First-principles data

Compound	Symmetry	Method	Result
Sc6Pd2Si	P-62m, no. 189	r2SCAN	principal EFG component Vzz at the Pd site -4.59 ×10²¹ V/m²; EFG asymmetry (Pd) 0.00; Pd NQCC (absolute value) 73.2 MHz; Pd NQR frequency ν_NQR (highest line) 22.0 MHz; principal EFG component Vzz at the Si site -1.55 ×10²¹ V/m²; EFG asymmetry (Si) 0.00
Sr2CuO2F	R-3m, no. 166	r2SCAN	principal EFG component Vzz at the F site -1.83 ×10²¹ V/m²; EFG asymmetry (F) 0.00
NaCa2LaO4	P2/m, no. 10	r2SCAN	principal EFG component Vzz at the Na site -0.49 ×10²¹ V/m²; EFG asymmetry (Na) 0.12; Na NQCC (absolute value) 1.23 MHz; Na NQR frequency ν_NQR (highest line) 0.616 MHz; principal EFG component Vzz at the La site -12.9 ×10²¹ V/m²; EFG asymmetry (La) 0.00
Sc4MgZnGa2	R-3m, no. 166	r2SCAN	principal EFG component Vzz at the Mg site -0.40 ×10²¹ V/m²; EFG asymmetry (Mg) 0.00; Mg NQCC (absolute value) 1.94 MHz; Mg NQR frequency ν_NQR (highest line) 0.581 MHz; principal EFG component Vzz at the Zn site 1.15 ×10²¹ V/m²; EFG asymmetry (Zn) 0.00